Computed values

1. HgZnS2 (P-4m2), S on Hg's site: r2SCAN with HSE06 band edges number of unpaired electrons in the +2 charge state 0.00, number of unpaired electrons in the +1 charge state 1, number of unpaired electrons in the 0 charge state 0.00, number of unpaired electrons in the -2 charge state 0.00
2. HfOS (P213), S on O's site: r2SCAN with HSE06 band edges (remark: further charges may be stable) number of unpaired electrons in the +4 charge state 0.00, number of unpaired electrons in the +2 charge state 0.00, number of unpaired electrons in the +1 charge state 1, number of unpaired electrons in the 0 charge state 0.00
3. Ge4Se9 (Pca21), Ge vacancy, site 4a at 0.17 0.81 0.92: r2SCAN+rVV10 with HSE06 band edges (remark: further charges may be stable) number of unpaired electrons in the 0 charge state 0.00, number of unpaired electrons in the -1 charge state 1, number of unpaired electrons in the -2 charge state 0.00
4. Ba₂B₄Se₁₃ (P2₁/c), chlorine-on-selenium substitution, site 4e at 0.46 0.23 0.94: r2SCAN with HSE06 band edges number of unpaired electrons in the +1 charge state 0.00, number of unpaired electrons in the 0 charge state 1, number of unpaired electrons in the -1 charge state 0.00
5. Sc(TeO₃)F (Pnna), scandium on the tellurium site: r2SCAN with HSE06 band edges number of unpaired electrons in the +1 charge state 0.00, number of unpaired electrons in the 0 charge state 1, number of unpaired electrons in the -1 charge state 0.00
6. MgCdTe₂ (P3m1), nickel-on-magnesium substitution: r2SCAN+rVV10 with HSE06 band edges number of unpaired electrons in the +1 charge state 3, number of unpaired electrons in the 0 charge state 2, number of unpaired electrons in the -1 charge state 1
7. hafnium zirconate (HfZrO₄) (Cmmm), tantalum-on-zirconium substitution: r2SCAN with HSE06 band edges (remark: further charges may be stable) number of unpaired electrons in the +1 charge state 0.00, number of unpaired electrons in the 0 charge state 1
8. MgAl2SiN4 (I-42m), Ti on Al's site: r2SCAN with HSE06 band edges (remark: further charges may be stable) number of unpaired electrons in the +1 charge state 0.00, number of unpaired electrons in the 0 charge state 1
9. Cs₃Pr₂PmS₆ (C2/m), sulfur vacancy, site 4i at 0.23 0 0.69: r2SCAN+rVV10 with HSE06 band edges (remark: further charges may be stable) number of unpaired electrons in the +2 charge state 0.00, number of unpaired electrons in the +1 charge state 1
10. CaAs (P6̄2m), germanium-on-arsenic substitution, site 4h at 1/3 2/3 0.22: r2SCAN+rVV10 with HSE06 band edges (remark: further charges may be stable) number of unpaired electrons in the +1 charge state 2, number of unpaired electrons in the 0 charge state 1
11. Mg2HgCdSe4 (I-42m), Cd vacancy: r2SCAN+rVV10 with HSE06 band edges (remark: further charges may be stable) number of unpaired electrons in the +2 charge state 0.00, number of unpaired electrons in the 0 charge state 0.00, number of unpaired electrons in the -1 charge state 1, number of unpaired electrons in the -2 charge state 0.00
12. CaAg₂O₄ (I4₁/a), interstitial oxygen: r2SCAN with HSE06 band edges number of unpaired electrons in the +1 charge state 1, number of unpaired electrons in the 0 charge state 0.00
13. antipolar orthorhombic hafnium(IV) oxide, hafnium vacancy: r2SCAN with HSE06 band edges number of unpaired electrons in the -4 charge state 0.00
14. Sr5Ge2N6 (C2/c), C on N's site, site 8f at 0.22 0.07 0.44: r2SCAN with HSE06 band edges number of unpaired electrons in the +1 charge state 0.00, number of unpaired electrons in the 0 charge state 1, number of unpaired electrons in the -1 charge state 0.00
15. GaAl₃O₆ (R3̄), magnesium-on-gallium substitution: r2SCAN with HSE06 band edges (remark: further charges may be stable) number of unpaired electrons in the 0 charge state 1, number of unpaired electrons in the -1 charge state 0.00
16. strontium titanium trioxide (SrTiO₃) (Imma), interstitial titanium: r2SCAN with HSE06 band edges (remark: further charges may be stable; By its imaginary polar vibration the perfect crystal would distort at 0 K, and these numbers are for the undistorted form) number of unpaired electrons in the +4 charge state 0.00, number of unpaired electrons in the +3 charge state 1
17. olivine-type Mg₂GeS₄, nitrogen-on-sulfur substitution, site 4c at 0.41 0.25 0.28: r2SCAN with HSE06 band edges number of unpaired electrons in the +2 charge state 1, number of unpaired electrons in the +1 charge state 0.00, number of unpaired electrons in the 0 charge state 1, number of unpaired electrons in the -1 charge state 0.00
18. CaTi₂O₅ (Pbam), interstitial calcium: r2SCAN with HSE06 band edges (remark: further charges may be stable) number of unpaired electrons in the +2 charge state 0.00, number of unpaired electrons in the +1 charge state 1
19. petedunnite (CaZnSi₂O₆) (C2/c), cobalt-on-zinc substitution: r2SCAN with HSE06 band edges (remark: further charges may be stable) number of unpaired electrons in the 0 charge state 3, number of unpaired electrons in the -1 charge state 2
20. Au₂(SeO₃)₂(SeO₄) (Cmc2₁), hydrogen interstitial: r2SCAN+rVV10 with HSE06 band edges (remark: further charges may be stable) number of unpaired electrons in the +1 charge state 0.00, number of unpaired electrons in the 0 charge state 1
21. Cd₂TeSe (I4̄2d), vanadium-on-cadmium substitution: r2SCAN+rVV10 with HSE06 band edges number of unpaired electrons in the +1 charge state 2, number of unpaired electrons in the 0 charge state 3
22. copper selenophosphate (Cu₃PSe₄) (I4̄2m), antimony-on-selenium substitution: r2SCAN with HSE06 band edges (remark: further charges may be stable) number of unpaired electrons in the 0 charge state 1
23. cubic scandium sesquioxide (Ia3̄), aluminum interstitial: r2SCAN with HSE06 band edges number of unpaired electrons in the +3 charge state 0.00, number of unpaired electrons in the +1 charge state 0.00, number of unpaired electrons in the 0 charge state 1, number of unpaired electrons in the -1 charge state 0.00
24. beryllium telluride (BeTe) (F4̄3m), copper-on-beryllium substitution: r2SCAN with HSE06 band edges number of unpaired electrons in the 0 charge state 1, number of unpaired electrons in the -1 charge state 0.00
25. Ga₂GeSe (I4̄2d), gallium vacancy: r2SCAN with HSE06 band edges number of unpaired electrons in the +1 charge state 0.00, number of unpaired electrons in the -1 charge state 0.00, number of unpaired electrons in the -2 charge state 1
26. stetindite (cerium(IV) orthosilicate), cerium vacancy: r2SCAN with HSE06 band edges number of unpaired electrons in the +2 charge state 0.00, number of unpaired electrons in the 0 charge state 2, number of unpaired electrons in the -2 charge state 0.00, number of unpaired electrons in the -4 charge state 0.00
27. orthorhombic zinc germanium dinitride, germanium on the zinc site: r2SCAN with HSE06 band edges number of unpaired electrons in the +2 charge state 0.00, number of unpaired electrons in the +1 charge state 1, number of unpaired electrons in the 0 charge state 0.00
28. xenotime-type holmium(III) arsenate, interstitial arsenic: r2SCAN with HSE06 band edges number of unpaired electrons in the +5 charge state 0.00, number of unpaired electrons in the +3 charge state 0.00, number of unpaired electrons in the +1 charge state 0.00, number of unpaired electrons in the 0 charge state 1, number of unpaired electrons in the -1 charge state 0.00
29. Sc2CF2 (P-3m1), P on C's site: r2SCAN+rVV10 with HSE06 band edges number of unpaired electrons in the +1 charge state 0.00, number of unpaired electrons in the 0 charge state 1
30. delta-gallium monoselenide, antimony-on-selenium substitution, site 2b at 1/3 2/3 0.61: r2SCAN+rVV10 with HSE06 band edges number of unpaired electrons in the 0 charge state 1, number of unpaired electrons in the -1 charge state 0.00
31. hexagonal antiperovskite Ba₃SbN, oxygen-on-antimony substitution: r2SCAN+rVV10 with HSE06 band edges number of unpaired electrons in the +1 charge state 0.00, number of unpaired electrons in the 0 charge state 1
32. orthorhombic lutetium molybdate, zirconium-on-lutetium substitution: r2SCAN with HSE06 band edges (remark: further charges may be stable) number of unpaired electrons in the +1 charge state 0.00, number of unpaired electrons in the 0 charge state 1